Formula  Symmetry  Case  Method  Result
ordered Cd0.5Zn0.5Te0.75Se0.25  #5  -  HSEsol  electronic part of the relative permittivity (ε_el) 7.13; wavenumber of the lowest optical phonon at the Γ point 46 cm-1; highest zone-centre vibrational frequency including the LO shift 221 cm-1
B2 Mn1 Ta2 (211)  #127  -  r2SCAN+rVV10  surface energy per unit area 3.62 J m⁻²
Au3 K2 P2 Rb1  #166  -  AMSET without the carriers' screening of phonons (r2SCAN's bands fitted to HSE06's, with spin-orbit coupling)  μ_h (AMSET, 600 K) 9 cm2/V·s; peak thermoelectric power factor (PF) for holes calculated with AMSET at 600 K 8.6 μW/(cm K²); AMSET thermopower at 600 K for 10¹⁹ cm⁻³ hole doping 397 μV K⁻¹; peak p-type ZT at 600 K with an assumed lattice thermal conductivity 0.35; μ_h (AMSET, 600 K, second-best axis) 11 cm2/V·s; 1/τ_POP (holes, pure crystal, 600 K) 239.7 per ps
Ca1 Sb2 Te4  #166  -  r2SCAN+rVV10  formation energy per atom -0.60 eV/atom
AgMg2InTe4  I-42m  -  AMSET without the carriers' screening of phonons (r2SCAN's bands fitted to HSE06's, with spin-orbit coupling)  ratio of POP to total scattering rate for electrons in the pristine crystal at T = 600 K 95 %; AMSET peak σS² along the most favourable axis divided by σS² along the least favourable axis at equal n-type doping and 600 K 1.5; (S²σ)_max along the best-performing axis (n-type, T = 600 K, AMSET) 5.6 μW/(cm K²); σ (AMSET, n_e = 10¹⁹ cm⁻³, T = 600 K) 138 S/cm; μ_e (n = 10¹⁹ cm⁻³, 600 K, AMSET) 86 cm2/V·s
Co1 Ta1 Ti2  #225  -  r2SCAN+rVV10  magnetic moment per atom 0.46 μB/atom
B1 Hf5 N4  #87  -  r2SCAN  density 13.23 g/cc; formation energy ΔE_cp relative to the most competing phases -1 meV atom⁻¹; E_coh per atom 7.43 eV/atom; electronic density of states at the Fermi level N(E_F) 0.23 per eV per atom
Hf2 Pd1  #139  -  r2SCAN  density 13.32 g/cc; formation energy ΔE_cp relative to the most competing phases -48 meV atom⁻¹; electronic density of states at the Fermi level N(E_F) 0.58 per eV per atom
Al1 Cu1 Se1 Te1  #9  temperature: 300, mass of: Se, mass: 32.1  Boltzmann equation in r2SCAN, with Se's mass set to 32.1  κ_l,avg (300 K, BTE, r2SCAN, mass of one element modified) 7.29 W/(m·K); largest eigenvalue of κ_lat (r2SCAN, phonon BTE, T = 300 K, one element's mass altered) 8.27 W/(m·K); κ_lat along the lowest-conductivity axis (T = 300 K, BTE, r²SCAN, mass of one atomic species changed) 6.67 W/(m·K); ratio of maximum to minimum directional lattice thermal conductivity at 300 K from the Boltzmann transport equation with r2SCAN and an altered atomic mass for one element 1.24; orientationally averaged lattice thermal conductivity κ_l at 300 K with monoisotopic elements and mass substitution on one species (Peierls–Boltzmann equation, r2SCAN) 7.39 W/(m·K); average phonon linewidth-to-frequency ratio at 300 K from the r2SCAN Boltzmann transport equation with the mass of one element modified 2.13 %
CrB-type VB  -  -  isotropic Eliashberg theory in r2SCAN  superconducting critical temperature T_c from the isotropic Eliashberg equations 0.0 K
O7 S1 Te2  #31  -  HSE06  calculated energy band gap 4.98 eV
hexagonal Ga2S3  #169  -  r2SCAN  magnetic moment per atom 0.00 μB/atom